Calculated properties

the (43-73) twin boundary in hcp Ru by DFT-PBEsol (remark: not checked against measurements; a lower structure may exist; may depend on the cell's size) -> work of separation 5.56 J/m²
unsupported single-layer h-BN containing one N monovacancy (V_N) with a single B atom on it, the relaxed defect's two sides differ, and one is called the upper by r2SCAN+rVV10 (remark: r2SCAN+rVV10 missed the one such barrier measured; changing places with one of the sheet's atoms may be far easier) -> energy relative to the free atom (at the transition state for passing through) -6.76 eV, energy relative to an adatom on the pristine sheet (at the transition state for passing through) -6.12 eV